Task: estimate the hybrid DFT (HSE06) result for bismuth oxysulphide (Bi2O2S) (space group Pnnm).
Answer: theoretical least direct gap 1.94 eV

Task: estimate the r2SCAN+U+rVV10 result for CaVO2 (space group R-3m).
Answer: theoretical least direct gap 2.55 eV

Task: estimate the hybrid DFT (HSE06) result for CuCrSnSe4 (space group Imma).
Answer: theoretical least direct gap 0.55 eV
In the lab, CuCrSnSe4 (cubic, Fd-3m) shows a band gap of 0.5 eV.

Task: estimate the hybrid DFT (HSE06) result for CuZn2AlSe4 (space group Cm).
Answer: theoretical least direct gap 1.72 eV

Task: estimate the hybrid DFT (HSE06) result for In2Te2S (space group Imm2).
Answer: theoretical least direct gap 1.82 eV

Q: What does hybrid DFT (HSE06) give for Ge2As2Se5 (space group P-3m1)?
A: The theoretical least direct gap is 0.60 eV and the theoretical band gap with spin-orbit coupling is 0.53 eV.

Task: estimate the r2SCANh result for magnesium orthogermanate (Mg2GeO4) (space group Fd-3m).
Answer: theoretical least direct gap 5.15 eV, density 4.42 g/cm³ and energy above competing phases -20 meV/atom
In experiments on it, the density is 4.389 g/cm³ (spinel, single crystal, 298 K). In experiments on Mg2GeO4 (spinel, Fd-3m), the optical gap is 5.1 eV (film, spectroscopic ellipsometry).

Q: What does hybrid DFT (HSE06) give for cesium lithium yttrium bromide (Cs2LiYBr6) (space group Fm-3m)?
A: The theoretical least direct gap is 5.28 eV and the theoretical band gap with spin-orbit coupling is 5.16 eV.
In experiments on it, the band gap is 5.7 eV.